| Crystal | Symmetry | Method | Result |
|---|---|---|---|
| Sc$_2$CrNi$_9$ | #123 | PBEsol | density of states within about 0.4 eV of the Fermi energy 0.868 states/eV per atom; spin polarisation near the Fermi level 28.27 %; maximum local spin moment 1.065 μB |
| ZnCdSbN$_3$ | #8 | PBEsol | volume per atom 14.3 Å³/atom |